Computed values

Within DD-RSH-CAM with spin-orbit coupling, rhombohedral sodium tin bromide in No. 148 is found to have a calculated band gap of 4.49 eV. the tetragonal ZrSiSb(001) surface in No. 129 was studied in DFT-r2SCAN, where its barrier to splitting gaseous H2 in r2SCAN equals 0.93 eV, its transition-state energy for splitting H2 in r2SCAN equals 0.93 eV and its energy of H2's fragments side by side in r2SCAN equals -0.09 eV.